Simulation summary

LiCa2ScSe4 in No. 10 / HSE06 / calculated band gap 1.81 eV
Cu6ZnFe2Sn3S12 in I-4 / r²SCAN / calculated band gap 0.40 eV
Tl2U3Se6 in C2/m / r2SCAN+rVV10 / calculated band gap 0.00 eV
Sn3GeO5 in No. 4 / HSE06 / calculated band gap 2.32 eV
Tl3AgBe2F8 in No. 164 / r²SCAN / calculated band gap 3.85 eV
AgPdCrO4 in No. 74 / HSE06 / calculated band gap 1.57 eV
K3PaV2S6 in No. 12 / HSE06 / calculated band gap 2.43 eV
HgGeWO6 in No. 149 / HSE06 / calculated band gap 3.07 eV
La3O3(AsO4) in No. 12 / r²SCAN / calculated band gap 4.31 eV
Au5Sb in No. 65 / HSE06 / calculated band gap 0.00 eV
MgIn2Al in No. 99 / r²SCAN / calculated band gap 0.00 eV
CaCu(CO3)2 in No. 2 / HSE06 / calculated band gap 3.82 eV